Computed values

hybrid DFT (HSE06) gives a substitutional zirconium impurity at the hafnium site paired with a substitutional zirconium impurity at the hafnium site in ferroelectric orthorhombic HfO₂ (charge -1, spin 1/2, about C1 symmetry, nucleus: Hf with 7 O at 2.05 to 2.21 Å, 3.4 Å from the atom with the most spin) (remark: hardly checked against measurements for such a metal; the electron may be partly the host's own; the isotropic part lacks core polarization) a ¹⁷⁷Hf isotropic hyperfine parameter a_iso of -4.73 MHz and a ¹⁷⁷Hf anisotropic hyperfine parameter b (A∥ = a + 2b) of 0.81 MHz.